DFT results

r2SCAN+rVV10 predicts that C2S7Cl6 (P-1) has a C 2p orbital occupancy per atom of 2.8, a S 3p orbital occupancy per atom of 4.1, a centre of gravity of the occupied S 3p states with respect to the top of the valence band of -3.07 eV, a Cl 3p orbital occupancy per atom of 5.0 and a centre of gravity of the occupied Cl 3p states with respect to the top of the valence band of -3.14 eV.
r2SCAN meta-GGA predicts that Ba₅(BO₃)₃(CN) (#20) has an O 2p orbital occupancy per atom of 5.2, a centre of gravity of the occupied O 2p states with respect to the top of the valence band of -2.25 eV, a N 2p orbital occupancy per atom of 3.7 and a centre of gravity of the occupied N 2p states with respect to the top of the valence band of -4.17 eV.
r2SCAN meta-GGA gives TmRuSi (#62) a Tm 5d orbital occupancy per atom of 2.1, a thulium 5d band centre (filled states only, Fermi level at zero) of -2.55 eV, a Ru 4d orbital occupancy per atom of 7.5, a ruthenium 4d band centre (filled states only, Fermi level at zero) of -2.31 eV, a Si 3p orbital occupancy per atom of 2.8 and a silicon 3p band centre (filled states only, Fermi level at zero) of -3.29 eV.
r2SCAN meta-GGA gives Pd₆Au₃In (#11) a Pd 4d orbital occupancy per atom of 9.4, a palladium 4d band centre (filled states only, Fermi level at zero) of -2.25 eV, an Au 5d orbital occupancy per atom of 9.7, a gold 5d band centre (filled states only, Fermi level at zero) of -3.94 eV, an In 5s orbital occupancy per atom of 1.1 and an indium 5s band centre (filled states only, Fermi level at zero) of -6.36 eV.
r2SCAN+U predicts that ZnFe₂(PO₄)₂ (#15) has a Zn 3d orbital occupancy per atom of 10, a centre of gravity of the occupied Zn 3d states with respect to the top of the valence band of -5.94 eV, a Fe 3d orbital occupancy per atom of 6.2, a centre of gravity of the occupied Fe 3d states with respect to the top of the valence band of -3.56 eV, a P 3p orbital occupancy per atom of 1.0 and a centre of gravity of the occupied P 3p states with respect to the top of the valence band of -6.98 eV.
r2SCAN+rVV10 predicts that CsTlGeO2Se (P-1) has a Se 4p orbital occupancy per atom of 4.6 and a centre of gravity of the occupied Se 4p states with respect to the top of the valence band of -1.81 eV.
r2SCAN meta-GGA gives Zn₂Ga₆Sn (#12) a Sn 5s orbital occupancy per atom of 1.5, a tin 5s band centre (filled states only, Fermi level at zero) of -6.35 eV, a Sn 5p orbital occupancy per atom of 2.1 and a tin 5p band centre (filled states only, Fermi level at zero) of -3.13 eV.
r2SCAN meta-GGA predicts that CsNb(PO₄)₂ (#12) has an O 2p orbital occupancy per atom of 5.0 and a centre of gravity of the occupied O 2p states with respect to the top of the valence band of -2.76 eV.